DFT results

r2SCAN meta-GGA gives a neutral Sr-on-Nb antisite (SrNb) in Nb₄Sr₃O₁₂ (Im3̄) (38 atoms/cell) a density of states within about 0.4 eV of the Fermi energy of 0.084 states/eV per atom. HSE06+D3(BJ) predicts that H₂I₃ (Fdd2) (remark: doubtful) has a density of states within about 0.4 eV of the Fermi energy of 0.351 states/eV per atom.